HfSSe, sheet by LDA → calculated E_gap 0.53 eV
Bi4AsO4Br (space group C2/m), at 1 GPa by PET-MAD-S 1.6+D3(BJ) (machine-learned potential) → atomic volume 18.6 Å³/atom
diamond (carbon) by LDA → calculated E_gap 4.17 eV; vs experimental value: band gap = 5.4 eV (diamond, 300 K)
tetragonal TiWRu2 (space group P4/mmm, No. 123) by PET-OMat-S (machine-learned potential) → isotropic shear modulus μ (Hill approximation) 107.9 GPa, Hill Young's modulus EH 282.9 GPa, elastic stiffness coefficient c11 413.8 GPa, elastic stiffness coefficient c12 146.6 GPa, elastic stiffness coefficient c13 192.2 GPa, elastic stiffness coefficient c33 356.5 GPa
In4GaSb5 (space group R3m) by MACE-MPA-0 (machine-learned potential) → ΔHf -0.12 eV per atom
trigonal TiZrS4 (space group P3m1, No. 156), +1.5% uniaxial deformation along [11-20] by PBE+D3(BJ) → energy difference ΔE with respect to the unstrained lattice 1.709 meV atom⁻¹, σ (uniaxial, tension positive) 1.891 GPa
3C-carborundum, under biaxial strain of +3% in the (111) plane by EDIP (force field) → energy difference ΔE with respect to the unstrained lattice 28.37 meV atom⁻¹, mean biaxial stress (tension positive) 14.07 GPa
rhombohedral PbGeCSi (space group R3m, No. 160), 16 GPa by GGA-PBEsol → volume change -12.31 %